Within PBE+U, BaCdFe4O8 [Imm2] is found to have a volume of 14.5 Å³/atom.
S4Se2Sn3 [C2/m] (C2/m chemical order, 44% hetero-pairs) was studied in PBE+D3(BJ), where its heat of formation equals -0.49 eV per atom.